PBEsol gives ScSeO$_3$Cl (space group P2$_1$/m, #11) a Debye temperature derived from elastic moduli of 361.2 K.
PET-OMAD-S (machine-learned potential) gives ordered InSb$_{0.6}$As$_{0.4}$ (space group C2, #5) a Debye temperature derived from elastic moduli of 204.6 K.
PET-OMat-S (machine-learned potential) gives CaNi$_4$S$_4$O$_4$ (space group C2/m, #12) (remark: doubtful: it relaxed to a cell whose proportions differ from the given one's by over 8%) a Debye temperature derived from elastic moduli of 380.0 K.
When CuInSe2 (chalcopyrite, I-42d) is measured, the Debye temperature is 218 K. PBEsol predicts that copper indium selenide (CuInSe$_2$) (space group P3m1, #156) has a Debye temperature derived from elastic moduli of 207.5 K.
MACE-MPA-0 (machine-learned potential) predicts that intermetallic Co$_5$Al$_2$In (space group I4/mmm, #139) has a Debye temperature derived from elastic moduli of 468.6 K.
PBEsol predicts that Mg$_2$Zn$_4$Se$_3$Te$_3$ (space group P3m1, #156) has a Debye temperature derived from elastic moduli of 224.8 K.
HSE06 gives InAl4P3As2 (space group I-4m2) a Debye temperature derived from elastic moduli of 419.8 K.
PBEsol predicts that Y5SbBi4 (space group Immm) has a Debye temperature derived from elastic moduli of 223.6 K.
PBEsol gives Sr$_2$SbSnAs (space group P2$_1$/m, #11) a Debye temperature derived from elastic moduli of 166.6 K.
PBEsol predicts that Y3Sc2AlN6 (space group C2/m) has a Debye temperature derived from elastic moduli of 695.8 K.
PET-OMat-S (machine-learned potential) gives intermetallic La$_2$Ta$_3$NbRu$_6$ (space group I4mm, #107) a Debye temperature derived from elastic moduli of 280.1 K.
PBEsol gives Sc$_2$TeSeH$_2$ (space group P$\bar{6}$m2, #187) a Debye temperature derived from elastic moduli of 482.9 K.
GFN1-xTB (tight binding) predicts that Al$_4$PAs$_2$Sb (space group I$\bar{4}$, #82) has a Debye temperature derived from elastic moduli of 319.4 K.
HSE06 gives Sc$_4$BS$_3$ (space group Cmmm, #65) a Debye temperature derived from elastic moduli of 597.5 K.
SevenNet-l3i5 (machine-learned potential) gives In$_4$AsBi$_3$ (space group Pmm2, #25) a Debye temperature derived from elastic moduli of 134.1 K.
PBEsol gives cadmium mercury beryllium selenide (Cd$_2$HgBe$_2$Se$_5$) (space group R3m, #160) a Debye temperature derived from elastic moduli of 215.2 K.